Calculated properties

According to r²SCAN, the point defect Zn_Mo (6-fold site) in Mo3B2 (No. 127) (1 out of 18) has a substitutional energy of 2.12 eV. At the MS0 level, the point defect Ca_Mg in Mg2Ga (No. 194) (1 out of 36) (remark: doubtful: it includes the strain energy of another functional's geometry) shows a substitutional energy of -1.19 eV. At the r2SCAN+D3(BJ) level, Ge substituting for In (site 3 of 3) in In3GaAs4 (P-4m2) (1 in 12) (remark: doubtful: it includes the strain energy of another functional's geometry) shows a substitutional energy of 1.26 eV. According to PBEsol, the point defect Pt_Cu in chalcopyrite copper gallium ditelluride (No. 122) (1 out of 8) has a substitutional energy of 0.56 eV.